First-principles data

- shorted capacitor of polar (Pca21) Hf0.5Zr0.5O2 (001) on Ti-ended TiN(111) and under Nb-ended NbN(111), 8 cation planes thick, ordered alloy, rock-salt TiN and rock-salt NbN strained to fit the film, abrupt single-domain model, polarization counted from cubic fluorite, polarized away from the top interface: RPBE on r²SCAN+rVV10 geometries (remark: not checked against measurements; an electrode reconstructed; the film became distorted at an interface) out-of-plane electric field in the film (negative if it opposes the polarization) -3.2 MV/cm
- (001) facet of monoclinic HfO₂ hydroxylated to 7.6 bridging OH sites per nm², band of the O-H stretch of hydrogen-bonded OH bonded to two Hf (the lower in wavenumber of 2 such; one mode per cell) at the reacting site after the step O-H* + MoO2Cl2 → O-MoO2Cl* + HCl, cell covering 1.1 square nanometres: rev-vdW-DF2 (remark: such values missed their lab check in r2SCAN+rVV10; the product may have lower forms) harmonic wavenumber 2816 cm-1
- gaseous Cu(acac)(PMe3), name: (acetylacetonato)(trimethylphosphine)copper: G0W0@ωB97X-D3(BJ)//ωB97X-D3(BJ) (remark: not checked against measurements) binding energy of occupied level 7 (counted from the highest, with levels of like energy grouped) 9.9 eV, binding energy of occupied level 8 (counted from the highest, with levels of like energy grouped) 11.0 eV, binding energy of occupied level 9 (counted from the highest, with levels of like energy grouped) 11.6 eV, binding energy of occupied level 10 (counted from the highest, with levels of like energy grouped) 12.3 eV, binding energy of occupied level 11 (counted from the highest, with levels of like energy grouped) 12.3 eV, binding energy of occupied level 12 (counted from the highest, with levels of like energy grouped) 13.0 eV
- otherwise H-covered 2×1 surface of 3C-SiC(001), reaction CH3* + H* → CH2* + H2(g) (elimination from an adsorbed fragment; the group's H leaves with the other site's H) at the two atoms of one dimer (Si-CH3 and Si-H), cell cross-section 1.52 nm² parallel to the surface: ωB97M-V//r²SCAN+rVV10 (remark: not checked against measurements; a spin crossing wasn't calculated) activation barrier 4.05 eV, reverse barrier (from the adsorbed products) 0.33 eV
- Al(CH₃)₃Cl* → Al(CH₃)₃* + Cl* on the Al-terminated NiAl(100) surface: r²SCAN+rVV10//rev-vdW-DF2 (remark: the same calculation in rev-vdW-DF2 missed its lab check; a bond is so stretched that an adsorbate may be little more than its pieces) activation barrier from the adsorbed reactant 0.00 eV
- a 6-atom Ni cluster on TiN(111), with a full layer of F in the places of the next N, unreacted with the surface: RPBE (remark: the same calculation in r2SCAN+rVV10 missed its lab check; a larger cell may hold a lower, longer shape; rests on an intact structure that is metastable against reacting with the surface; an idealized termination; the flat form isn't level) energy of the heaped or upright form less the flat-lying form -0.85 eV
- GaAs(110), with one OH on each top Ga and one H on each top As, recoil ejection of H from the surface, kick along the outward normal to the H atom, which has 1 H-O bond to the surface and is outermost, 1.35 nm² cell at 0 K, one trajectory after a recoil of 6.189 eV: r²SCAN molecular dynamics rise of the H (at 1.63 fs) 0.53 Å, rise of the H (at 3.69 fs) 1.03 Å, rise of the H (at 7.06 fs) 1.52 Å, rise of the H (at 12.51 fs) 2.01 Å, rise of the H (at 19.84 fs) 2.51 Å
- 2H-MoSe2 (P63/mmc), Co on Mo's site: DFT-HSE06 distance from the Co atom to its nearest neighbour, Se (charge +1) 2.39 Å, displacement of the Co atom from the lattice site (charge +1) 0.17 Å, distance from the Co atom to its nearest neighbour, Se (charge 0) 2.42 Å, displacement of the Co atom from the lattice site (charge 0) 0.07 Å, distance from the Co atom to its nearest neighbour, Se (charge -1) 2.37 Å, displacement of the Co atom from the lattice site (charge -1) 0.07 Å
- TiSi₂ (Strukturbericht C54), (131) twin boundary, Zn on Ti site, 0.73 nm² of boundary area per solute atom, cell axes in order of increasing length a, b, c: RPBE (remark: not checked against measurements) segregation energy from a substitutional site in bulk TiSi2 (negative if bound) (most stable site) -0.63 eV
- a bilayer of H-MoSTe (Te-Mo-S from the bottom) on H-MoSTe (S-Mo-Te from the bottom) in AbA AbA stacking, sites lettered from the bottom, anions in capitals: optB86b-vdW (remark: not checked against measurements; sensitive to the choice of valence shells) energy relative to AbA BcB stacking 66.86 meV per unit cell, interlayer spacing between the facing atomic planes 4.180 Å
- gaseous RuH(acac)2I(CO), acac: acetylacetonate: ωB97X-D3(BJ) (remark: a species has a lower, rearranged form) dipole moment 5.39 D
- amorphous mixed oxide of indium, gallium and zinc in the atomic proportions 5:1:6, Ga atom (bonded to 4 O; 3.92 Å from the defect) at an O vacancy (charge 0; the missing O was bonded to 4 Zn; nearest metals Zn at 1.6 Å, Zn at 1.6 Å, Zn at 1.7 Å, Zn at 2.1 Å and Ga at 3.5 Å): HSE06 on r²SCAN geometries (remark: such values missed their lab check; a learned potential made the glass) quadrupole coupling C_Q of ⁷¹Ga -11.7 MHz
- amorphous In-Ga-Zn oxide (In:Ga:Zn = 2:1:3), O atom (of a hydroxyl; neighbours In at 2.16 Å (which has 6 O), In at 2.20 Å (6 O), In at 2.36 Å (6 O); H at 0.975 Å; 0.98 Å from the defect) at interstitial H (charge +1; as a hydroxyl; nearest metals In at 2.5 Å, Zn at 2.6 Å, In at 2.6 Å, Zn at 2.7 Å and Zn at 2.8 Å): r²SCAN ΔSCF (remark: a learned potential made the glass; without the cell's charged background, about 0.2 eV higher per unit of positive charge) core-level O 1s binding-energy shift (relative to its element's mean in the defect-free film) 1.61 eV
- an O vacancy near the interface of amorphous La2O3 on amorphous HfO2, 2.3 Å into the amorphous La2O3 from interface 1, at a site bonded to 4 La: DFT-HSE06 (remark: one site in one model; a metastable level; the glass itself may hold the carrier; includes a wider rearrangement of the stack; this method missed its lab check) transition level above valence band of amorphous La2O3 (+1/0) 3.74 eV, transition level below conduction band of amorphous La2O3 (+1/0) 0.98 eV, transition level above valence band of amorphous HfO2 (+1/0) 4.43 eV, transition level below conduction band of amorphous HfO2 (+1/0) 1.12 eV
- reaction Al(CH3)2Cl* → Al(CH3)2* + Cl* on Al-terminated γ-TiAl(110) precovered with 17.5 Al per nm², 1.37 nm² of surface per periodic cell: harmonic transition-state theory on r²SCAN+rVV10//rev-vdW-DF2 (remark: the same calculation in rev-vdW-DF2 missed its lab check on clean surfaces' barriers; an adsorbed state may be short-lived; the slab's lower magnetic state isn't used; may be too fast, as any rise to the separated fragments isn't counted) log10 of the forward rate constant in s⁻¹ (200 °C) 9.8, log10 of the forward rate constant in s⁻¹ (300 °C) 10.5, log10 of the forward rate constant in s⁻¹ (400 °C) 11.0
- otherwise hydrogen-saturated 2×1 silicon (001) surface, band of the scissor of GeH2 bonded to two Ge (one mode per cell) at the reacting site after the step Ge2H6(g) → Ge2H5* + H* (at the two atoms of one dimer (bare Ge and bare Ge)), cell covering 2.4 square nanometres: DFT-PBEsol (remark: not checked against measurements; the product may have lower forms) infrared intensity (per cell, field normal to the surface) 25 km/mol